Relaxed structures from a DFT study of interstitial H near the interface of h-BN on monolayer WSe2

They can include metastable forms and reference structures, such as a clean host or a free molecule. Learned potentials proposed many of the starting structures, and made any amorphous part.

A periodic cell (B84HN84Se32W16, charge -1), relaxed in r2SCAN+rVV10:
217
Lattice="13.1978 0 0 0 11.4296 0 0 0 16.7688" pbc="T T T"
H 6.344 0.291 1.398
Se 11.656 1.095 1.549
Se 4.758 1.258 1.484
Se 8.441 1.018 1.596
Se 1.659 1.105 1.599
Se 6.664 3.935 1.565
Se 9.985 3.926 1.582
Se 0.058 3.952 1.602
Se 3.319 4.011 1.583
Se 8.352 6.742 1.553
Se 1.723 6.824 1.592
Se 5.038 6.805 1.569
Se 11.642 6.779 1.6
Se 6.794 9.579 1.591
Se 10.048 9.608 1.583
Se 0.093 9.663 1.601
Se 3.38 9.679 1.563
W 6.474 0.241 3.082
W 3.347 0.168 3.228
W 4.971 3.031 3.227
W 8.325 2.971 3.216
W 6.688 5.839 3.234
W 8.462 8.595 3.246
W 5.043 8.715 3.212
W 10.134 0.065 3.252
W 0.041 0.153 3.273
W 1.703 3.015 3.264
W 11.618 2.964 3.261
W 9.972 5.819 3.26
W 0.088 5.851 3.265
W 3.377 5.888 3.252
W 1.753 8.725 3.252
W 11.658 8.681 3.269
Se 8.285 0.985 4.785
Se 6.742 9.731 4.784
Se 1.714 1.093 4.916
Se 4.97 1.135 4.897
Se 0.06 3.947 4.928
Se 6.673 3.922 4.887
Se 9.946 3.901 4.91
Se 3.361 3.988 4.916
Se 8.326 6.748 4.941
Se 1.738 6.827 4.924
Se 5.057 6.837 4.897
Se 11.632 6.77 4.93
Se 10.025 9.616 4.934
Se 0.108 9.659 4.929
Se 3.414 9.678 4.899
Se 11.634 1.099 4.979
B 9.09 0.228 8.35
N 3.905 0.499 8.346
B 6.735 1.044 8.339
B 4.378 1.86 8.345
N 5.792 2.133 8.341
B 6.263 3.494 8.341
B 3.906 4.309 8.348
N 5.32 4.582 8.345
B 8.148 5.126 8.346
B 7.677 7.575 8.344
N 6.734 8.663 8.345
B 7.205 10.024 8.328
N 8.619 10.297 8.339
B 4.849 10.841 8.336
N 6.263 11.114 8.33
B 2.491 0.228 8.363
N 10.505 0.499 8.361
B 0.136 1.045 8.376
N 1.549 1.317 8.397
N 8.148 1.317 8.366
B 10.976 1.86 8.364
N 12.391 2.133 8.376
B 2.021 2.676 8.377
B 8.62 2.676 8.361
N 3.435 2.948 8.363
N 10.034 2.948 8.371
B 12.862 3.494 8.368
N 1.079 3.765 8.374
N 7.678 3.765 8.354
B 10.505 4.309 8.359
N 11.919 4.582 8.366
B 1.549 5.126 8.358
N 2.963 5.399 8.352
N 9.562 5.399 8.354
B 5.791 5.943 8.355
B 12.389 5.943 8.374
N 0.606 6.214 8.365
N 7.205 6.214 8.351
B 3.435 6.76 8.361
B 10.034 6.759 8.367
N 4.848 7.031 8.381
N 11.447 7.032 8.4
B 1.078 7.575 8.364
N 2.492 7.848 8.36
N 9.091 7.848 8.353
B 5.321 8.391 8.357
B 11.919 8.391 8.384
N 0.136 8.663 8.38
B 2.964 9.209 8.352
B 9.563 9.209 8.351
N 4.378 9.48 8.355
N 10.977 9.48 8.375
B 0.607 10.024 8.362
N 2.02 10.297 8.357
B 11.448 10.841 8.362
N 12.862 11.114 8.365
N 2.486 0.228 11.623
N 9.085 0.228 11.621
B 3.9 0.5 11.619
B 10.499 0.5 11.625
N 0.129 1.045 11.63
N 6.728 1.045 11.615
B 1.543 1.317 11.626
B 8.142 1.317 11.618
N 4.372 1.861 11.618
N 10.97 1.861 11.628
B 5.786 2.133 11.616
B 12.384 2.133 11.63
N 2.015 2.678 11.626
N 8.614 2.678 11.62
B 3.429 2.95 11.621
B 10.028 2.95 11.625
N 6.257 3.494 11.617
N 12.856 3.494 11.632
B 1.072 3.766 11.629
B 7.671 3.766 11.618
N 3.9 4.31 11.621
N 10.499 4.31 11.628
B 5.314 4.582 11.618
B 11.913 4.582 11.631
N 1.544 5.127 11.63
N 8.142 5.127 11.621
B 2.958 5.399 11.624
B 9.556 5.399 11.625
N 5.786 5.943 11.618
N 12.385 5.943 11.633
B 0.601 6.215 11.631
B 7.2 6.215 11.618
N 3.429 6.759 11.623
N 10.028 6.76 11.627
B 4.843 7.032 11.619
B 11.442 7.032 11.63
N 1.072 7.576 11.63
N 7.671 7.576 11.619
B 2.486 7.848 11.625
B 9.085 7.848 11.623
N 5.314 8.392 11.617
N 11.913 8.392 11.631
B 0.129 8.665 11.63
B 6.728 8.665 11.617
N 2.957 9.209 11.623
N 9.556 9.209 11.624
B 4.372 9.481 11.618
B 10.97 9.481 11.628
N 0.601 10.025 11.629
N 7.2 10.025 11.616
B 2.015 10.297 11.625
B 8.614 10.297 11.62
N 4.843 10.842 11.616
N 11.442 10.842 11.629
B 6.257 11.114 11.615
B 12.856 11.114 11.629
B 2.484 0.222 14.878
B 9.083 0.223 14.889
N 3.898 0.494 14.876
N 10.497 0.494 14.896
B 0.128 1.039 14.888
B 6.728 1.04 14.88
N 1.542 1.311 14.86
N 8.141 1.311 14.856
B 4.371 1.855 14.88
B 10.969 1.855 14.896
N 5.785 2.128 14.879
N 12.384 2.128 14.893
B 2.014 2.671 14.878
B 8.613 2.671 14.874
N 3.428 2.943 14.88
N 10.027 2.943 14.883
B 6.257 3.489 14.886
B 12.855 3.488 14.901
N 1.072 3.76 14.893
N 7.671 3.76 14.879
B 3.899 4.304 14.894
B 10.498 4.304 14.901
N 5.313 4.577 14.888
N 11.912 4.577 14.904
B 1.542 5.121 14.906
B 8.141 5.121 14.895
N 2.957 5.394 14.9
N 9.555 5.393 14.899
B 5.784 5.938 14.879
B 12.382 5.938 14.898
N 0.599 6.209 14.905
N 7.198 6.209 14.887
B 3.428 6.754 14.886
B 10.027 6.754 14.892
N 4.841 7.026 14.854
N 11.44 7.026 14.871
B 1.071 7.57 14.902
B 7.67 7.57 14.889
N 2.485 7.843 14.894
N 9.084 7.843 14.894
B 5.314 8.386 14.869
B 11.912 8.386 14.884
N 0.129 8.658 14.89
N 6.727 8.658 14.872
B 2.957 9.203 14.892
B 9.556 9.203 14.898
N 4.371 9.475 14.876
N 10.97 9.475 14.886
B 0.599 10.019 14.9
B 7.199 10.018 14.898
N 2.013 10.292 14.892
N 8.612 10.291 14.898
B 4.841 10.835 14.888
B 11.441 10.835 14.901
N 6.256 11.108 14.901
N 12.855 11.108 14.901

A periodic cell (B84HN84Se32W16, charge -1), relaxed in r2SCAN+rVV10:
217
Lattice="13.1978 0 0 0 11.4296 0 0 0 16.7688" pbc="T T T"
H 4.847 10.943 0.454
Se 4.842 0.883 1.427
Se 1.542 1.02 1.582
Se 8.146 1.02 1.583
Se 11.442 1.015 1.585
Se 3.229 3.848 1.613
Se 6.458 3.845 1.614
Se 9.781 3.874 1.593
Se 13.104 3.87 1.591
Se 1.55 6.717 1.591
Se 4.845 6.709 1.598
Se 8.137 6.72 1.591
Se 11.442 6.722 1.595
Se 3.195 9.569 1.572
Se 6.491 9.574 1.572
Se 9.789 9.575 1.585
Se 13.093 9.58 1.586
W 3.229 0.062 3.212
W 6.458 0.065 3.211
W 9.793 0.053 3.245
W 13.094 0.057 3.244
W 11.444 2.922 3.249
W 4.844 8.63 3.241
W 1.559 2.925 3.259
W 4.842 2.925 3.341
W 8.13 2.925 3.26
W 3.191 5.772 3.267
W 6.499 5.771 3.269
W 9.79 5.776 3.258
W 13.096 5.771 3.258
W 1.541 8.625 3.259
W 8.146 8.626 3.261
W 11.442 8.633 3.254
Se 1.555 1.004 4.902
Se 4.843 0.993 4.925
Se 8.133 1.004 4.902
Se 11.443 1.014 4.906
Se 9.792 3.868 4.917
Se 13.094 3.863 4.918
Se 1.541 6.73 4.927
Se 4.844 6.735 4.922
Se 8.146 6.732 4.928
Se 11.443 6.726 4.918
Se 3.199 9.598 4.901
Se 6.486 9.603 4.901
Se 9.792 9.588 4.918
Se 13.091 9.592 4.916
Se 3.177 3.886 4.953
Se 6.509 3.881 4.953
N 12.915 11.132 8.349
B 2.545 0.247 8.37
B 9.143 0.247 8.368
N 3.959 0.518 8.37
N 10.558 0.518 8.365
B 0.19 1.063 8.361
B 6.788 1.063 8.362
N 1.603 1.336 8.39
N 8.202 1.336 8.39
B 4.431 1.879 8.364
B 11.03 1.879 8.361
N 5.845 2.152 8.358
N 12.444 2.152 8.357
B 2.075 2.695 8.376
B 8.673 2.695 8.376
N 3.489 2.967 8.376
N 10.088 2.967 8.374
B 6.316 3.513 8.359
B 12.915 3.513 8.357
N 1.132 3.784 8.366
N 7.731 3.784 8.369
B 3.959 4.328 8.362
B 10.558 4.328 8.361
N 5.373 4.601 8.367
N 11.972 4.601 8.365
B 1.603 5.145 8.36
B 8.201 5.145 8.36
N 3.017 5.418 8.359
N 9.616 5.418 8.357
B 5.844 5.962 8.376
B 12.443 5.962 8.376
N 0.659 6.233 8.373
N 7.258 6.233 8.372
B 3.489 6.778 8.367
B 10.088 6.778 8.367
N 4.902 7.051 8.395
N 11.501 7.051 8.396
B 1.132 7.594 8.364
B 7.73 7.594 8.363
N 2.546 7.867 8.357
N 9.145 7.867 8.359
B 5.374 8.41 8.372
B 11.973 8.41 8.375
N 0.189 8.682 8.371
N 6.788 8.682 8.369
B 3.017 9.227 8.352
B 9.616 9.227 8.354
N 4.432 9.499 8.36
N 11.031 9.499 8.361
B 0.66 10.043 8.354
B 7.258 10.043 8.353
N 2.073 10.316 8.357
N 8.672 10.316 8.357
B 4.902 10.86 8.353
B 11.501 10.86 8.352
N 6.316 11.132 8.351
N 2.543 0.251 11.618
N 9.142 0.251 11.624
B 3.958 0.523 11.616
B 10.556 0.523 11.628
N 0.187 1.067 11.627
N 6.786 1.067 11.618
B 1.601 1.339 11.623
B 8.2 1.339 11.623
N 4.429 1.884 11.618
N 11.028 1.884 11.63
B 5.843 2.156 11.62
B 12.442 2.156 11.63
N 2.072 2.7 11.625
N 8.671 2.7 11.628
B 3.486 2.972 11.623
B 10.085 2.972 11.631
N 6.314 3.517 11.624
N 12.913 3.516 11.633
B 1.13 3.789 11.63
B 7.728 3.789 11.628
N 3.958 4.333 11.625
N 10.556 4.333 11.634
B 5.372 4.605 11.625
B 11.971 4.605 11.635
N 1.601 5.149 11.631
N 8.2 5.149 11.631
B 3.015 5.421 11.627
B 9.614 5.421 11.633
N 5.843 5.966 11.626
N 12.442 5.966 11.634
B 0.658 6.238 11.632
B 7.257 6.238 11.628
N 3.486 6.782 11.625
N 10.085 6.782 11.633
B 4.9 7.054 11.623
B 11.499 7.054 11.633
N 1.129 7.598 11.628
N 7.729 7.598 11.625
B 2.544 7.871 11.624
B 9.142 7.871 11.629
N 5.372 8.415 11.618
N 11.97 8.415 11.631
B 0.187 8.687 11.628
B 6.786 8.687 11.62
N 3.015 9.231 11.617
N 9.614 9.231 11.627
B 4.429 9.504 11.616
B 11.028 9.503 11.629
N 0.658 10.048 11.624
N 7.257 10.048 11.617
B 2.072 10.32 11.62
B 8.671 10.32 11.623
N 4.9 10.864 11.611
N 11.499 10.864 11.628
B 6.314 11.136 11.616
B 12.913 11.136 11.627
N 3.958 0.522 14.837
N 4.431 9.498 14.84
B 2.546 0.249 14.857
B 9.144 0.249 14.877
N 10.558 0.52 14.892
B 0.19 1.065 14.893
B 6.789 1.064 14.859
N 1.603 1.338 14.852
N 8.203 1.337 14.85
B 4.431 1.881 14.861
B 11.03 1.881 14.902
N 5.846 2.154 14.87
N 12.445 2.154 14.907
B 2.075 2.697 14.874
B 8.674 2.697 14.884
N 3.489 2.97 14.867
N 10.088 2.969 14.895
B 6.316 3.513 14.894
B 12.916 3.514 14.911
N 1.132 3.786 14.898
N 7.731 3.786 14.898
B 3.96 4.33 14.895
B 10.558 4.33 14.914
N 5.373 4.602 14.894
N 11.972 4.603 14.91
B 1.603 5.147 14.907
B 8.201 5.147 14.911
N 3.017 5.419 14.905
N 9.616 5.419 14.918
B 5.844 5.963 14.885
B 12.444 5.963 14.897
N 0.659 6.235 14.897
N 7.258 6.235 14.893
B 3.489 6.78 14.887
B 10.088 6.78 14.905
N 4.902 7.051 14.856
N 11.501 7.052 14.878
B 1.132 7.595 14.895
B 7.73 7.596 14.893
N 2.546 7.868 14.887
N 9.145 7.869 14.904
B 5.373 8.412 14.855
B 11.974 8.412 14.891
N 0.19 8.684 14.888
N 6.788 8.684 14.865
B 3.019 9.229 14.872
B 9.616 9.229 14.902
N 11.031 9.501 14.9
B 0.661 10.045 14.897
B 7.259 10.046 14.871
N 2.075 10.318 14.877
N 8.673 10.318 14.883
B 4.902 10.861 14.873
B 11.502 10.862 14.907
N 6.319 11.134 14.852
N 12.916 11.134 14.907

A periodic cell (B84HN84Se32W16, charge -1), relaxed in r2SCAN+rVV10:
217
Lattice="13.1978 0 0 0 11.4296 0 0 0 16.7688" pbc="T T T"
H 7.943 11.326 0.465
Se 7.942 1.256 1.421
Se 1.343 1.391 1.586
Se 4.642 1.401 1.582
Se 11.244 1.4 1.584
Se 3.008 4.247 1.591
Se 6.337 4.222 1.618
Se 9.558 4.222 1.616
Se 12.886 4.247 1.594
Se 1.344 7.102 1.596
Se 4.648 7.092 1.593
Se 7.943 7.089 1.6
Se 11.235 7.095 1.592
Se 6.294 9.946 1.572
Se 9.595 9.948 1.573
Se 3.002 9.954 1.586
Se 12.89 9.953 1.584
W 2.997 0.433 3.244
W 6.329 0.441 3.21
W 9.556 0.442 3.211
W 12.891 0.43 3.245
W 1.35 3.298 3.25
W 7.945 9.008 3.242
W 4.66 3.304 3.261
W 7.948 3.303 3.348
W 11.232 3.304 3.261
W 2.996 6.148 3.259
W 6.292 6.149 3.27
W 9.596 6.148 3.27
W 12.89 6.152 3.258
W 1.346 9.012 3.253
W 4.643 9 3.26
W 11.249 9.001 3.259
Se 1.343 1.389 4.905
Se 4.654 1.384 4.902
Se 7.941 1.368 4.926
Se 11.232 1.383 4.901
Se 2.997 4.24 4.92
Se 12.898 4.242 4.917
Se 1.344 7.107 4.918
Se 4.638 7.107 4.928
Se 7.944 7.115 4.924
Se 11.245 7.109 4.928
Se 2.998 9.966 4.916
Se 6.299 9.977 4.901
Se 9.591 9.978 4.901
Se 12.893 9.965 4.917
Se 6.282 4.261 4.957
Se 9.612 4.26 4.958
N 4.479 9.395 8.349
N 11.078 9.395 8.349
B 2.593 0.142 8.372
B 9.192 0.142 8.373
N 4.007 0.414 8.36
N 10.606 0.414 8.362
B 0.237 0.959 8.368
B 6.837 0.959 8.369
N 1.651 1.231 8.389
N 8.25 1.231 8.395
B 4.479 1.775 8.354
B 11.078 1.775 8.355
N 5.894 2.048 8.36
N 12.492 2.048 8.359
B 2.123 2.591 8.364
B 8.721 2.591 8.368
N 3.536 2.863 8.361
N 10.135 2.863 8.362
B 6.364 3.408 8.364
B 12.963 3.408 8.359
N 1.18 3.68 8.355
N 7.779 3.68 8.36
B 4.007 4.225 8.37
B 10.606 4.225 8.368
N 5.42 4.497 8.387
N 12.019 4.497 8.379
B 1.651 5.041 8.359
B 8.25 5.041 8.363
N 3.065 5.314 8.372
N 9.664 5.314 8.377
B 5.893 5.857 8.384
B 12.491 5.857 8.38
N 0.708 6.129 8.368
N 7.306 6.129 8.371
B 3.537 6.674 8.375
B 10.136 6.674 8.377
N 4.951 6.946 8.397
N 11.55 6.946 8.397
B 1.18 7.49 8.358
B 7.779 7.49 8.357
N 2.594 7.763 8.361
N 9.193 7.763 8.361
B 5.422 8.306 8.363
B 12.021 8.306 8.364
N 0.237 8.578 8.358
N 6.836 8.578 8.356
B 3.065 9.123 8.355
B 9.663 9.123 8.354
B 0.708 9.94 8.36
B 7.307 9.94 8.358
N 2.121 10.211 8.371
N 8.72 10.211 8.371
B 4.951 10.756 8.351
B 11.549 10.756 8.351
N 6.364 11.029 8.363
N 12.963 11.029 8.363
N 2.592 0.141 11.626
N 9.191 0.142 11.611
B 4.006 0.414 11.622
B 10.605 0.414 11.617
N 0.235 0.958 11.628
N 6.834 0.958 11.613
B 1.649 1.23 11.629
B 8.248 1.23 11.614
N 4.477 1.774 11.624
N 11.076 1.774 11.622
B 5.892 2.046 11.62
B 12.49 2.046 11.628
N 2.121 2.591 11.632
N 8.72 2.591 11.619
B 3.535 2.863 11.63
B 10.134 2.863 11.624
N 6.363 3.407 11.625
N 12.962 3.407 11.632
B 1.178 3.679 11.634
B 7.777 3.679 11.624
N 4.006 4.223 11.633
N 10.605 4.223 11.629
B 5.42 4.496 11.63
B 12.019 4.496 11.632
N 1.649 5.04 11.636
N 8.248 5.04 11.627
B 3.063 5.312 11.635
B 9.662 5.312 11.628
N 5.892 5.856 11.63
N 12.491 5.856 11.633
B 0.707 6.128 11.634
B 7.306 6.128 11.627
N 3.535 6.673 11.633
N 10.134 6.673 11.627
B 4.949 6.945 11.629
B 11.548 6.945 11.629
N 1.178 7.489 11.633
N 7.777 7.489 11.622
B 2.592 7.761 11.631
B 9.191 7.761 11.621
N 5.42 8.306 11.623
N 12.019 8.306 11.626
B 0.235 8.578 11.629
B 6.834 8.578 11.618
N 3.063 9.122 11.627
N 9.662 9.122 11.615
B 4.478 9.394 11.622
B 11.076 9.394 11.62
N 0.707 9.938 11.627
N 7.305 9.938 11.61
B 2.121 10.21 11.627
B 8.72 10.211 11.612
N 4.949 10.755 11.617
N 11.548 10.755 11.62
B 6.363 11.027 11.613
B 12.962 11.027 11.625
B 9.193 0.131 14.832
B 6.839 0.948 14.838
N 8.252 1.222 14.809
B 7.31 9.93 14.846
N 8.723 10.199 14.81
N 6.366 11.018 14.833
B 2.595 0.132 14.881
N 4.009 0.403 14.881
N 10.607 0.403 14.869
B 0.239 0.949 14.89
N 1.653 1.22 14.871
B 4.482 1.764 14.893
B 11.079 1.764 14.892
N 5.896 2.037 14.876
N 12.494 2.037 14.9
B 2.125 2.58 14.902
B 8.723 2.58 14.868
N 3.538 2.853 14.904
N 10.137 2.853 14.889
B 6.366 3.398 14.891
B 12.965 3.398 14.91
N 1.182 3.669 14.918
N 7.78 3.67 14.89
B 4.01 4.214 14.904
B 10.608 4.214 14.898
N 5.423 4.486 14.89
N 12.021 4.486 14.893
B 1.653 5.03 14.916
B 8.252 5.03 14.901
N 3.067 5.304 14.904
N 9.666 5.304 14.894
B 5.895 5.846 14.888
B 12.493 5.847 14.893
N 0.71 6.118 14.907
N 7.309 6.118 14.894
B 3.539 6.664 14.897
B 10.137 6.664 14.886
N 4.953 6.935 14.871
N 11.552 6.935 14.87
B 1.182 7.479 14.912
B 7.781 7.48 14.89
N 2.596 7.752 14.908
N 9.195 7.752 14.883
B 5.425 8.296 14.885
B 12.023 8.296 14.892
N 0.239 8.568 14.905
N 6.838 8.568 14.878
B 3.067 9.113 14.901
B 9.665 9.113 14.864
N 4.481 9.384 14.893
N 11.08 9.384 14.886
B 0.71 9.929 14.898
N 2.123 10.201 14.886
B 4.953 10.745 14.875
B 11.55 10.745 14.887
N 12.965 11.018 14.89

A periodic cell (B84HN84Se32W16, charge -1), relaxed in r2SCAN+rVV10:
217
Lattice="13.1978 0 0 0 11.4296 0 0 0 16.7688" pbc="T T T"
H 4.797 10.662 0.446
Se 3.617 9.977 1.424
Se 1.849 1.343 1.583
Se 5.163 1.346 1.564
Se 8.469 1.349 1.578
Se 11.764 1.333 1.593
Se 0.213 4.208 1.588
Se 3.51 4.21 1.589
Se 6.807 4.205 1.581
Se 10.111 4.205 1.587
Se 1.858 7.094 1.611
Se 5.152 7.053 1.583
Se 8.46 7.063 1.584
Se 11.765 7.063 1.606
Se 0.246 9.895 1.614
Se 6.818 9.922 1.567
Se 10.119 9.914 1.587
W 3.521 0.354 3.207
W 6.81 0.395 3.231
W 1.864 3.249 3.249
W 8.457 3.252 3.246
W 6.812 6.109 3.245
W 5.135 8.994 3.208
W 0.211 0.373 3.26
W 10.107 0.388 3.252
W 11.76 3.248 3.25
W 5.162 3.251 3.253
W 0.213 6.099 3.268
W 3.495 6.111 3.259
W 10.105 6.107 3.255
W 1.853 8.954 3.339
W 8.467 8.966 3.256
W 11.757 8.969 3.27
Se 1.873 1.335 4.902
Se 5.146 1.327 4.894
Se 8.452 1.345 4.908
Se 11.756 1.341 4.914
Se 0.21 4.186 4.92
Se 3.512 4.2 4.915
Se 6.806 4.206 4.912
Se 10.106 4.199 4.913
Se 5.159 7.074 4.899
Se 8.45 7.058 4.917
Se 11.755 7.055 4.924
Se 3.524 9.925 4.923
Se 6.791 9.918 4.894
Se 10.1 9.921 4.927
Se 1.853 7.032 4.953
Se 0.192 9.921 4.953
N 3.866 0.418 8.348
B 4.338 1.779 8.349
B 3.866 4.228 8.349
N 5.28 4.5 8.35
N 7.166 6.133 8.346
B 7.165 9.943 8.348
B 2.452 0.146 8.36
B 9.051 0.146 8.359
N 10.465 0.418 8.352
B 0.096 0.963 8.376
B 6.695 0.963 8.365
N 1.509 1.234 8.389
N 8.108 1.234 8.385
B 10.937 1.779 8.357
N 5.753 2.052 8.362
N 12.351 2.052 8.375
B 1.981 2.594 8.369
B 8.58 2.594 8.367
N 3.395 2.866 8.355
N 9.994 2.867 8.36
B 6.224 3.412 8.354
B 12.823 3.412 8.366
N 1.039 3.683 8.371
N 7.638 3.683 8.363
B 10.465 4.228 8.356
N 11.879 4.5 8.361
B 1.51 5.044 8.358
B 8.109 5.044 8.351
N 2.924 5.317 8.361
N 9.523 5.317 8.361
B 5.751 5.861 8.355
B 12.35 5.861 8.37
N 0.567 6.133 8.36
B 3.395 6.678 8.372
B 9.994 6.678 8.376
N 4.809 6.949 8.385
N 11.408 6.949 8.399
B 1.039 7.494 8.363
B 7.638 7.494 8.352
N 2.453 7.767 8.376
N 9.052 7.767 8.372
B 5.281 8.309 8.367
B 11.88 8.309 8.379
N 0.096 8.581 8.369
N 6.695 8.581 8.354
B 2.925 9.127 8.364
B 9.523 9.127 8.363
N 4.339 9.398 8.369
N 10.938 9.398 8.374
B 0.567 9.943 8.359
N 1.981 10.215 8.357
N 8.58 10.215 8.353
B 4.809 10.759 8.35
B 11.409 10.759 8.359
N 6.223 11.032 8.355
N 12.822 11.032 8.369
N 2.45 0.149 11.616
N 9.049 0.149 11.622
B 3.864 0.421 11.613
B 10.463 0.421 11.627
N 0.093 0.966 11.627
N 6.692 0.966 11.613
B 1.507 1.238 11.622
B 8.106 1.238 11.62
N 4.335 1.782 11.613
N 10.934 1.782 11.63
B 5.749 2.054 11.615
B 12.348 2.054 11.63
N 1.979 2.599 11.623
N 8.578 2.599 11.624
B 3.393 2.871 11.619
B 9.992 2.871 11.629
N 6.221 3.415 11.618
N 12.82 3.415 11.632
B 1.036 3.687 11.629
B 7.635 3.687 11.623
N 3.864 4.231 11.621
N 10.463 4.231 11.632
B 5.278 4.504 11.62
B 11.877 4.504 11.634
N 1.507 5.048 11.629
N 8.106 5.048 11.626
B 2.921 5.32 11.624
B 9.52 5.32 11.63
N 5.75 5.864 11.62
N 12.348 5.864 11.635
B 0.565 6.136 11.631
B 7.163 6.136 11.623
N 3.393 6.681 11.621
N 9.992 6.681 11.631
B 4.807 6.953 11.619
B 11.406 6.953 11.633
N 1.036 7.497 11.628
N 7.635 7.497 11.621
B 2.45 7.769 11.622
B 9.049 7.769 11.626
N 5.278 8.313 11.614
N 11.877 8.313 11.632
B 0.093 8.586 11.629
B 6.692 8.586 11.616
N 2.921 9.13 11.617
N 9.52 9.13 11.626
B 4.335 9.402 11.613
B 10.934 9.402 11.63
N 0.564 9.946 11.625
N 7.163 9.946 11.613
B 1.979 10.218 11.62
B 8.577 10.218 11.62
N 4.807 10.763 11.608
N 11.406 10.763 11.629
B 6.221 11.035 11.612
B 12.82 11.035 11.627
B 6.694 0.96 14.848
N 4.808 6.947 14.85
N 4.337 9.395 14.833
N 6.225 11.031 14.833
B 2.452 0.145 14.859
B 9.05 0.145 14.884
N 3.865 0.418 14.85
N 10.465 0.417 14.908
B 0.096 0.962 14.882
N 1.508 1.233 14.85
N 8.109 1.233 14.851
B 4.337 1.776 14.867
B 10.937 1.778 14.907
N 5.752 2.05 14.858
N 12.351 2.051 14.892
B 1.981 2.593 14.876
B 8.58 2.593 14.883
N 3.395 2.865 14.881
N 9.994 2.865 14.904
B 6.223 3.41 14.885
B 12.822 3.411 14.903
N 1.039 3.682 14.892
N 7.638 3.682 14.887
B 3.865 4.226 14.896
B 10.464 4.227 14.913
N 5.28 4.499 14.895
N 11.879 4.499 14.913
B 1.509 5.043 14.906
B 8.108 5.043 14.906
N 2.923 5.316 14.893
N 9.522 5.316 14.905
B 5.75 5.86 14.888
B 12.35 5.86 14.907
N 0.566 6.131 14.913
N 7.165 6.132 14.904
B 3.394 6.676 14.872
B 9.993 6.677 14.893
N 11.407 6.948 14.88
B 1.039 7.492 14.899
B 7.636 7.493 14.894
N 2.452 7.764 14.867
N 9.051 7.766 14.886
B 5.279 8.308 14.853
B 11.88 8.308 14.894
N 0.096 8.58 14.898
N 6.694 8.58 14.873
B 2.924 9.125 14.86
B 9.523 9.126 14.891
N 10.938 9.397 14.893
B 0.567 9.942 14.895
B 7.165 9.943 14.867
N 1.98 10.214 14.87
N 8.58 10.214 14.883
B 4.81 10.757 14.868
B 11.408 10.758 14.907
N 12.822 11.031 14.897
